Simulation summary

## NiSbS [Pmn21]
r²SCAN results
unsigned quadrupole coupling constant (QCC) of Sb: 380 MHz
highest Sb NQR frequency: 113 MHz
Vzz at the S nucleus: 5.90 ×10²¹ V/m²
EFG asymmetry parameter η at the S site: 0.86
unsigned quadrupole coupling constant (QCC) of S: 9.90 MHz
highest S NQR frequency: 5.53 MHz

## tetragonal Au2 Ga1 In1 Y1 [P4/nmm]
r²SCAN results
DOS(EF): 0.45 per eV per atom

## monoclinic Ag8 In2 Mg1 [C2/m]
r²SCAN results
Fermi-level DOS projected onto Ag 4d orbitals (per eV per Ag atom): 0.038
Fermi-level DOS projected onto In 5s orbitals (per eV per In atom): 0.088
Fermi-level DOS projected onto In 5p orbitals (per eV per In atom): 0.48

## triclinic C20H20AsF6O4S12 [P-1]
r2SCAN+rVV10 results
imaginary dielectric function ε2 (interband only) at 3 eV: 1.9
imaginary dielectric function ε2 (interband only) at 5 eV: 1.6

## monoclinic Au3 C3 Mo2 Ti4 [C2/c]
r²SCAN results
density of states at the Fermi level with spin-orbit coupling: 0.45 per eV per atom

## monoclinic Ga8 Ir2 Rh1 [C2/m]
r²SCAN results
reflectivity at 450 nm: 49 %
reflectivity at 550 nm: 50 %
reflectivity at 633 nm: 50 %
reflectivity at 650 nm: 51 %

## Ca3SbAs [Pmmn]
r2SCAN+rVV10 results
Vzz at the Sb nucleus: -9.46 ×10²¹ V/m²
EFG asymmetry parameter η at the Sb site: 0.36
unsigned quadrupole coupling constant (QCC) of Sb: 124 MHz
highest Sb NQR frequency: 36.4 MHz
Vzz at the As nucleus: -2.76 ×10²¹ V/m²
EFG asymmetry parameter η at the As site: 0.63

## rhombohedral Al3 Cs2 F12 K1 [R-3m]
r²SCAN results
calculated VBM–CBM gap: 8.11 eV

## YPd3Al2 [P63/mmc]
r²SCAN results
formation enthalpy: -0.96 eV atom⁻¹

## monoclinic Au2 Br2 Cs6 O1 [C2/m]
r2SCAN+rVV10 results
calculated direct band gap with SOC: 1.83 eV

## orthorhombic Ir2 Sc7 Te2 [Imm2]
r²SCAN results
average QTAIM charge of Sc: 1.41 e
average QTAIM charge of Ir: -3.29 e
average QTAIM charge of Te: -1.63 e

## tetragonal Ba2 Pa1 S6 Sb1 [P4/mmm]
HSE results
calculated SOC-corrected band gap: 0.00 eV

## monoclinic C7 Nb10 [C2/m]
r²SCAN results
absorption cross section per particle volume (C_abs/V) for a small sphere immersed in water, 400 to 700 nm: 12 μm²/μm³
absorption cross section per particle volume (C_abs/V) for a small sphere immersed in water, 700 to 1350 nm: 4.6 μm²/μm³

## cubic Ni3 Sb4 U3 [I-43d]
r²SCAN results
conduction-band effective mass: 3.20 m₀

## Fe5Ga2B2 [Cmce]
r²SCAN results
nearest-neighbour B–B distance: 1.80 Å
NN Fe–B separation: 2.13 Å
NN Fe–Ga separation: 2.54 Å

## orthorhombic C1 Fe1 La1 [Fmmm]
r²SCAN results
remark: With all its spins parallel, the crystal lies 16 meV per spin above this order in r2SCAN+rVV10, which is far less than in the model. So its spins don't follow the model, and none of these values can be relied on
average spin moment ms per Fe site including the moments it induces: 0.90 Bohr magnetons

## rhombohedral Nd1 Se2 Tl1 [R-3m]
r2SCAN+rVV10 results
bulk modulus B: 43 GPa

## orthorhombic Ge1 Li1 Pa1 S4 [Imma]
HSE results
calculated VBM–CBM gap: 1.72 eV

## cubic In1 Sb1 Ti6 [Pm-3]
r²SCAN results
mean Ti Bader volume: 14.9 Å3
mean In Bader volume: 27.2 Å3
mean Sb Bader volume: 29.7 Å3

## tetragonal Mo4 Nb5 W1 [P4/mmm]
r²SCAN results
atomic volume: 16.7 Å3/atom

## tetragonal Be1 Cd1 Te2 [I-42d]
HSE results
calculated VBM–CBM gap: 2.73 eV

## trigonal O6 Pt2 Y1 [P-31m]
r²SCAN results
site-projected magnetic moment of Pt: 0.16 Bohr magnetons
site-projected magnetic moment of O: 0.10 Bohr magnetons

## hexagonal Sn1 Ti1 Zr1 [P-62m]
r²SCAN results
calculated VBM–CBM gap: 0.00 eV

## orthorhombic Ac1 Ag1 S3 Sr1 [Cmcm]
r2SCAN+rVV10 results
Vzz at the Ag nucleus: 3.31 ×10²¹ V/m²
EFG asymmetry parameter η at the Ag site: 0.37
Vzz at the Sr nucleus: -4.13 ×10²¹ V/m²
EFG asymmetry parameter η at the Sr site: 0.31
unsigned quadrupole coupling constant (QCC) of Sr: 30.5 MHz
highest Sr NQR frequency: 5.04 MHz

## cubic Au3 Po4 Ta1 [P-43m]
r2SCAN+rVV10 results
Ta 5d electron count per atom (filled states): 4.0
tantalum 5d band centre (filled states only, valence band top at zero): -2.34 eV
Au 5d electron count per atom (filled states): 9.6
gold 5d band centre (filled states only, valence band top at zero): -4.53 eV
Po 6p electron count per atom (filled states): 4.3
polonium 6p band centre (filled states only, valence band top at zero): -3.17 eV

## luberoite (Pt5Se4)
r²SCAN results
unscreened Drude plasma energy: 3.37 eV
lowest bare plasma energy over all polarisations: 2.81 eV
plasmonic figure of merit −ε′/ε″ at 633 nm: 0.14
solar absorptance of an opaque sample: 42 %
visible transmittance T_vis at a film thickness of 10 nm: 26 %
average interband contribution to Im(ε) in the 800–2500 nm range: 37

## K3NaVCl6 [R-3c]
r2SCAN+U+rVV10 shifted to the HSE06 gap results
n(E ⊥ c) at 589 nm: 1.66
refractive index for 589 nm light polarised parallel to the c-axis: 1.67

## monoclinic Al1 K3 Sc2 Se6 [C2/m]
r2SCAN+rVV10 results
b-axis electron effective mass: 0.48 m₀
electron effective mass along the a axis: 0.48 m₀
conduction-band effective mass normal to the (001) plane: 27 m₀

## monoclinic Ag1 Hf1 Li1 Se3 [P21/m]
HSE results
calculated Eg^dir: 1.81 eV
calculated SOC-corrected band gap: 1.72 eV
calculated direct band gap with SOC: 1.74 eV

## orthorhombic Ag1 Au2 Ca2 Zn1 [Ibam]
r²SCAN results
average QTAIM charge of Ca: 1.42 e
average QTAIM charge of Ag: -0.24 e
average QTAIM charge of Au: -1.40 e
average QTAIM charge of Zn: 0.21 e

## orthorhombic K2 Na1 S4 V1 [Pmn21]
r2SCAN+rVV10 shifted to the HSE06 gap results
long-wavelength limit of the optical refractive index n∞: 2.12
optical dielectric constant: 4.48
n(589 nm): 2.36
Δn(λ → ∞): 0.012
birefringence at 589 nm: 0.025
lowest photon energy with direct absorption coefficient α_dir ≥ 1 μm⁻¹: 2.59 eV

## monoclinic Al1 Ba8 Sn2 [C2/m]
r²SCAN results
calculated VBM–CBM gap: 0.00 eV